First-principles data

Pb2HfNbO6 [P4/mmm], (100) in-plane biaxial strain of +0.75%
functional: GGA-PBEsol
remark: doubtful
density of states within about 0.2 eV of the Fermi energy: 0.338 states/eV per atom

Mn4GaAlC4 [C2/m]
functional: GGA-PBE
remark: not the ground state
ρ: 5.760 g/cm³
average distance from each atom to its closest neighbor: 1.924 Å
lattice constant a: 5.205 Å
unit cell dimension c: 7.490 Å
lattice parameter β (conventional cell): 100.0 °
mean bond length between the C site and its 2 nearest neighbours: 1.475 Å

Hg3S2Te [P3m1]
functional: Stillinger-Weber (force field)
V/N: 27.6 Å3/atom

BiSbSTe2, 2D sheet, ε_biax = +3% in plane
functional: GGA-PBEsol
average distance from each atom to its closest neighbor: 2.976 Å
z_max − z_min of the atomic positions: 6.673 Å
d_min(S–first shell): 2.930 Å
first-shell S bond distance (max.): 2.991 Å

Sr3MgPtO6 [R-3c], uniaxially strained by -1.6% along [1-100]
functional: PET-OMat-S (machine-learned potential)
E_strain: 1.683 meV per atom
uniaxial normal stress (compression negative): -2.444 GPa

TiNiGe [Pnma], at 9 gigapascals
functional: r²SCAN
calculated band-gap energy: 0.00 eV

Sn2Ge3Si3 [Pm]
functional: PET-OMAD-S (machine-learned potential)
bulk modulus B_0: 62 GPa

PbSrHfNbO6 [F-43m]
functional: GGA-PBEsol
formation energy from the elements: -2.70 eV atom⁻¹